First-principles data

r2SCAN meta-GGA predicts that the interface between a-Si$_{0.8}$Hf$_{0.2}$O$_{2}$ and Ge$_{7}$Sn (remark: a learned potential made the glass; this method failed its lab check) has a density of the insulating layer of 3.265 g/cm³ and a high-frequency dielectric constant of the insulator of 2.344.
r2SCAN meta-GGA predicts that Bi/BAs (001) has an energy per unit interface area of 0.67 J/m².
r2SCAN meta-GGA gives PdAs2 on 4H-SiC(0001) an energy per unit interface area of 1.59 J/m².
r2SCAN+rVV10 predicts that Fd-3m Bi2Sn2O7(110) on Pm-3m LaAlO3(110) has a work of separation per unit area of 1.25 J/m², a d$_{min}$ (film–substrate) of 1.87 Å and an interface dipole barrier of -0.89 eV.
r2SCAN+rVV10 gives Fm$\bar{3}$m Ag (100) on top of Fd$\bar{3}$m Ge (100) a d$_{min}$ (film–substrate) of 2.66 Å and an interface dipole barrier of -0.27 eV.
r2SCAN with hybrid band edges gives the interface between a-Zr$_{0.8}$Nb$_{0.2}$O$_{2.1}$ and GaN (remark: a learned potential made the glass; this method failed a lab check: barrier for electrons) an E$_{c}$(Zr$_{0.8}$Nb$_{0.2}$O$_{2.1}$) - E$_{c}$(GaN) of 1.119 eV.
r2SCAN+rVV10 with HSE06 band edges gives a TiNBr/CdI$_{2}$ van der Waals heterostructure an E$_{c}$(TiNBr) - E$_{c}$(CdI$_{2}$) of -1.816 eV.
r2SCAN+rVV10 gives Pnma YAlO$_{3}$ (100) on top of Fm$\bar{3}$m Ag (110) (remark: this method missed its lab check) a bulk static dielectric constant of the film material along the film normal of 16.0 and a bulk electronic dielectric constant of the film material normal to the interface of 3.89.
r2SCAN with HSE06 band edges predicts that VSb$_{2}$/CdZnTe$_{2}$ (110) (remark: this method failed its lab check) has a Φ$_{Bn}$ of 0.71 eV and a Φ$_{Bp}$ of 0.77 eV.
r2SCAN with HSE06 band edges gives Rh3W on amorphous SiO2 (remark: a learned potential made the glass; doubtful) a Φ$_{Bp}$ of 4.876 eV.
r2SCAN+rVV10 predicts that Pm-3m PrHg(100) on Pnma GeS(001) (remark: this method failed a lab check: work of separation) has a work of separation per unit area of 2.01 J/m².
r2SCAN with hybrid band edges predicts that the interface between a-Zr$_{0.6}$Zn$_{0.4}$O$_{1.6}$ and GaN (remark: a learned potential made the glass; this method failed a lab check: barrier for electrons) has an E$_{c}$(Zr$_{0.6}$Zn$_{0.4}$O$_{1.6}$) - E$_{c}$(GaN) of 1.259 eV.
r2SCAN meta-GGA predicts that Pd$_{5}$B$_{2}$/c-BN (110) has an energy per unit interface area of 3.74 J/m².
r2SCAN meta-GGA predicts that crystalline Zr$_{3}$Mo on top of a-HfO$_{2}$, with 2 interfacial O atoms per nm² (remark: a learned potential made the glass) has a work function of the separated electrode of 3.746 eV and an unrelaxed work of separation of 3.521 J/m².
HSE06 hybrid DFT gives Al(001)/GaAs(001) interface with As termination and Sn on the Ga site (1.56×10¹⁴ per cm²) (remark: an idealized interface; the same calculation in r2SCAN failed its lab check on Si and Ge) an E(Ga site, bulk GaAs) − E(main interface site) of 0.84 eV, a ΔE vs. main interface site (Ga site, GaAs atomic layer 4) of 0.31 eV and a solute energy relative to the main interface site (substituted for Ga, second atomic layer on the GaAs side) of 0.00 eV.
r2SCAN+rVV10 gives Fm$\bar{3}$m CdO (100) on top of I4/mmm Sr$_{2}$ZnN$_{2}$ (001) a work of separation per unit area of 1.14 J/m², a d$_{min}$ (film–substrate) of 2.42 Å and an interface dipole barrier of 2.77 eV.
r2SCAN+rVV10 gives Pnnm OsSb$_{2}$ (110) on top of P$\bar{4}$m2 AlInP$_{2}$ (112) [zincblende (110)] a work of separation per unit area of 1.19 J/m², a d$_{min}$ (film–substrate) of 2.50 Å and an interface dipole barrier of -0.49 eV.
a dielectric-dependent hybrid+SOC gives K0.5Na0.5Ta0.25Nb0.75O3/NaTaO3 on KNbO3(001) (remark: this method failed a lab check: barrier for electrons) an E$_{c}$(NaTaO$_{3}$) - E$_{c}$(K$_{0.5}$Na$_{0.5}$Ta$_{0.25}$Nb$_{0.75}$O$_{3}$) of 0.779 eV.
r2SCAN+rVV10 with dielectric-dependent hybrid r2SCAN band edges gives I$\bar{4}$2d AgAlSe$_{2}$ (101)/I$\bar{4}$2d MgGeAs$_{2}$ (101), coincidence cell 2 (remark: this method missed its lab check) an E$_{v}$(AgAlSe$_{2}$) - E$_{v}$(MgGeAs$_{2}$) of -1.00 eV and an E$_{c}$(AgAlSe$_{2}$) - E$_{c}$(MgGeAs$_{2}$) of 0.10 eV.
r2SCAN+rVV10 with HSE06 band edges gives Fd$\bar{3}$m Si (100)/I4$_{1}$/amd NbBO$_{4}$ (110) an E$_{v}$(Si) - E$_{v}$(NbBO$_{4}$) of 3.31 eV and an E$_{c}$(Si) - E$_{c}$(NbBO$_{4}$) of 0.12 eV.
r2SCAN+rVV10 with HSE06 band edges gives Pnnm Pd2B(010) on P213 OsSi(100) (remark: this method failed a lab check: a barrier's change between two metals on one substrate) a Φ$_{Bn}$ of 0.73 eV and a Φ$_{Bp}$ of 0.06 eV.
r2SCAN+rVV10 gives I$\bar{4}$2d SiO$_{2}$ (110) on top of P2/c ScTaO$_{4}$ (010) a work of separation per unit area of 2.80 J/m², a d$_{min}$ (film–substrate) of 1.66 Å and an interface dipole barrier of 2.44 eV.
r2SCAN+rVV10 gives P31c Si$_{3}$N$_{4}$ (10$\bar{1}$0) on top of Fm$\bar{3}$m Ir (100), which rearranged (remark: this method missed its lab check) a static dielectric constant ε$_{⊥}$ of the film perpendicular to its plane of 7.84.
r2SCAN meta-GGA predicts that AgSr on top of a-Al$_{2}$O$_{3}$ (remark: a learned potential made the glass; this method failed a lab check: effective work function on HfO₂) has a gate electrode EWF of 3.316 eV.